DFT-r2SCAN run on near-interface Sn_In after H addition in a stack of amorphous Al2O3 on (001)-oriented bixbyite In2O3, located in bixbyite-type In2O3 at a distance of 6.6 Å from interface 1 (remark: one site in one model; shallow levels aren't counted) finished: thermodynamically stable charge state for all Fermi levels in the gap of bixbyite In2O3 = 2 e